{"formula": "non-crystalline HfO2 with 6.7 surface OH groups per square nanometer", "case": "reaction O-[C3H9Si]* + Hf(MeCp)2Me2 → O-Hf(MeCp)2Me* + [C3H9Si]Me (Hf(MeCp)2Me2 = dimethylbis(methylcyclopentadienyl)hafnium) at a full inhibitor layer of (dimethylamino)trimethylsilane (bound by SiMe3(NMe2) + H* → SiC3H9* + C2H7N; 2.5 per nm²), less one molecule per cell,, surface cell area 1.19 nm², p = 10 Pa", "xc": "transition-state theory on r²SCAN+rVV10", "remark": "not checked against measurements; a higher saddle may lie on the way; an unconfirmed saddle; one patch of a glass that a learned potential made; with estimated vibrations", "log10 of the net rate per site in s⁻¹ at 150 °C, ignoring competing reactions": -31.3, "log10 of the net rate per site in s⁻¹ at 250 °C, ignoring competing reactions": -25.9, "log10 of the net rate per site in s⁻¹ at 350 °C, ignoring competing reactions": -22.2}
{"formula": "the aqueous conversion of [Y(HO2)3(H2O)3] (roughly capped square antiprismatic, singlet, ligand bound by 3 O and 3 OH, protonated at coordinated O ×3) to [Y(HO2)3(H2O)2] (dodecahedral, singlet, ligand bound by 3 O and 3 OH, protonated at coordinated O ×3)", "case": "balanced by liquid water; ligand, in any protonation state: peroxide", "xc": "ωB97M-V/SMD//B3LYP-D4 with no outer waters", "remark": "not checked against measurements", "ΔG⦵ at 25 °C [kJ/mol]": 9.2}
{"formula": "uncovered (111) face of rhodium", "case": "Ga atom (in C2H5Ga; bonded to C, and to 3 Rh of the surface) of reacted GaEt3 (split into C2H5Ga (on Rh) and 2 × C2H5 (on Rh)), areal coverage of 1.01 per square nanometer", "xc": "r²SCAN ΔSCF on r²SCAN+rVV10 geometries", "remark": "not checked against measurements; other products may be lower", "core-level Ga 2p3/2 binding-energy shift (relative to Ga bonded to 3 C in gaseous GaEt3, after adding the adsorbate-free surface's work function) [eV]": -1.56, "initial-state part of the Ga 2p3/2 shift (relative to Ga bonded to 3 C in gaseous GaEt3, after adding the adsorbate-free surface's work function) [eV]": 1.47, "final-state (screening) part of the Ga 2p3/2 shift (relative to Ga bonded to 3 C in gaseous GaEt3, after adding the adsorbate-free surface's work function) [eV]": -3.03}
{"formula": "decomposition of Ta(CH3O)5* to Ta(CH3O)4* + CH3O* on Al-terminated Al3Ta(110) with an overlayer of 17.2 Al atoms nm⁻²", "case": "in-plane cell area 1.86 nm²", "xc": "harmonic transition-state theory on rev-vdW-DF2", "remark": "this method missed its lab check on clean surfaces' barriers; the barrier may be too high, as the path starts above the reactants' lowest state; may be too fast, as any rise to the separated fragments isn't counted", "log10 of the rate constant of the forward reaction in s⁻¹ at 200 °C": 2.3, "log10 of the rate constant of the forward reaction in s⁻¹ at 300 °C": 3.8, "log10 of the rate constant of the forward reaction in s⁻¹ at 400 °C": 4.9, "common logarithm of the reaction probability per molecule striking the surface from the gas at 300 °C": 0.0}
{"formula": "AlN(0001) with 3/4 ML NH2 and 1/4 ML NH3 on the top-layer Al atoms", "case": "reaction N-H* + HfCpCl3 → N-HfCl3* + CpH (HfCpCl3 = trichloro(cyclopentadienyl)hafnium), surface cell area 1.00 nm², p = 10 Pa", "xc": "transition-state theory on rev-vdW-DF2//r²SCAN+rVV10", "remark": "this method missed its lab check on sticking probabilities; the polar slab has an unscreened field; the saddle may be that of another motion; with estimated vibrations", "base-10 logarithm of the unimolecular rate constant from the adsorbed state in s⁻¹ at 250 °C": -4.5}
{"formula": "cyclo[C(C(CH)(CH3))CHCHC(CH3)CHCH]_ad → cyclo[C(C(C)(CH3))CHCHC(CH3)CHCH]_ad + H_ad on the (0001) surface of Ru", "xc": "harmonic transition-state theory on RPBE//rev-vdW-DF2", "log10 of the rate constant of the forward reaction in s⁻¹ at 200 °C": 10.2, "log10 of the rate constant of the forward reaction in s⁻¹ at 300 °C": 10.8, "log10 of the rate constant of the forward reaction in s⁻¹ at 400 °C": 11.1, "log10 of the reverse reaction rate per site in s⁻¹ at unit coverages and 300 °C": 7.9}
{"formula": "gas-phase dissociative electron attachment e⁻ + Ta(NtBu)(NEtMe)3 → Ta(NEtMe)3 + NtBu⁻", "xc": "ωB97M-V//ωB97X-D3(BJ)", "remark": "not checked against measurements", "thermodynamic threshold (T = 0 K) [eV]": 5.92}
{"formula": "V(NEtMe)4 adsorbed on hydroxylated α-Al2O3(0001), with 15.3 bridging OH per nm²", "case": "not dissociated, surface concentration 0.73E14 cm-2", "xc": "r²SCAN+rVV10", "remark": "not checked against measurements", "electronic adsorption energy ΔE_ads, exothermic negative [eV]": -0.98}
{"formula": "[In(C3H6NO2)(H2O)4]2+ cation in aqueous media", "case": "octahedral, singlet, ligand bound by 1 amine N and 1 carboxyl O; ligand, in any protonation state: L-alaninate", "xc": "ωB97M-V/SMD//B3LYP-D4 with 12 explicit outer waters", "summed IAO partial charge of the outer waters [e]": 0.72}
{"formula": "unsupported 5-cation-layer (111) slab cleaved from ferroelectric o-Hf0.5Zr0.5O2 (Pca21)", "case": "polar axis c, Hf and Zr in alternate planes, in-plane lattice relaxed, with areas as cut, with 1 × (OH⁻ added on the positive face and H⁺ added on the negative face) per 45 Å² cell", "xc": "one-shot HSE06 on r²SCAN+rVV10 orbitals and geometries", "remark": "not checked against measurements; sensitive to the arrangement of H; the k-mesh can miss a band edge", "ionization energy I at the face with positive polarization charge [eV]": 7.26, "ionization energy of the negative polar surface [eV]": 7.15, "electron affinity E_vac − EC on the side with positive bound polarization charge [eV]": 1.63, "electron affinity E_vac − EC on the side with negative bound polarization charge [eV]": 1.52, "theoretical bandgap energy (counting any surface states) [eV]": 5.63}
{"formula": "gaseous Si(NEtMe)(OMe)2⁺", "case": "singlet, cation of: (ethylmethylamido)dimethoxosilicon", "xc": "ωB97X-D3(BJ)", "zero-point energy EZP [eV]": 5.445}
{"formula": "reaction AsFCl2(g) + e⁻ → AsFCl(g) + Cl⁻(g)", "xc": "B2GP-PLYP-D3(BJ)//ωB97X-D3(BJ)", "remark": "not checked against measurements", "thermodynamic threshold (T = 0 K) [eV]": -0.26}
{"formula": "magnesium–aluminum neutral-atom pair in isolation", "case": "lowest-lying state found, unrestricted orbitals", "xc": "scalar-relativistic ωB97M-V", "remark": "unlike r2SCAN's", "2M_S at R = 0.7 Å": 1, "2M_S at R = 2 Å": 1}
{"formula": "gas-phase reaction Zn(C2H5)F → ZnHF + C2H4", "xc": "r²SCAN+rVV10//PBE0-D3(BJ)", "remark": "not checked against measurements", "enthalpy change for the reaction at 298 K [kJ/mol]": 114.6}
{"formula": "am-Ga2O3", "case": "H that isn't a hydroxyl's at an O vacancy holding one H (charge 0; with one electron trapped on metals)", "xc": "LAK on r²SCAN geometries", "remark": "not checked against measurements; a learned potential made the glass; such forms are almost never the stable ones; some sites may ionize in a larger cell", "isotropic ¹H hyperfine coupling (mean over the 3 sites where it's bonded to 3 Ga) [MHz]": 82}
{"formula": "uncovered (111) face of copper", "case": "C atom (bonded to H, 2 C and Hf; one of 5 alike) of intact adsorbed HfCp(NMe2)3, areal coverage of 0.67 per square nanometer", "xc": "r²SCAN on r²SCAN+rVV10 geometries", "initial-state Bader charge of C (no core hole) [e]": -0.19, "highest minus lowest initial-state C 1s core-level shift (CLS) among like atoms [eV]": 0.09}